DFT results

tetragonal PtMn (P4/mmm, no. 123), +3% biaxial strain in the (100) plane
functional: DFT (r2SCAN)
magnetic moment: 0.00 μB per atom

monoclinic Na₂AuCoO₄ (Pm, no. 6), +2% biaxial strain in the (100) plane
functional: PBEsol+U
magnetic moment: 0.00 μB per atom

orthorhombic Fe₃B (Pnma, no. 62), +2% biaxial strain in the (010) plane, other dimensions held
functional: hybrid DFT (HSE06)
magnetic moment: 1.93 μB per atom

tetragonal Ag₂CoI₄ (P-42m, no. 111), spins parallel
functional: rVV10
magnetic moment: 0.43 μB per atom